Compound  Space group  System  Functional  Remark  Average phonon-defect scattering rate at 2 THz [ns⁻¹]  Average phonon-defect scattering rate at 3 THz [ns⁻¹]  Average phonon-defect scattering rate at 4 THz [ns⁻¹]  Average phonon-defect scattering rate at 6 THz [ns⁻¹]  Average phonon-defect scattering rate at 8 THz [ns⁻¹]  Average phonon-defect scattering rate at 12 THz [ns⁻¹]
3C-SiC  F-43m  interstitial P, charge +1, no free-carrier scattering, 1e20 defects/cm³  r2SCAN + T-matrix and Boltzmann transport  this method missed its lab check on dopants that give free carriers; the defect's scattering is probably a little low  0.95  7.1  49  290  220  140